First-principles data

Zn2HgCdTe3Se (#6) by HSE12 (remark: doubtful: it includes the strain energy of another functional's geometry) → mixing energy relative to CdHgZn2Te4 and CdHgZn2Se4 in the Pm structure -2.410 meV per atom
CdHgZn2Te2Se2 (Pm) by LDA → mixing energy relative to CdHgZn2Te4 and CdHgZn2Se4 in the Pm structure 11.73 meV per atom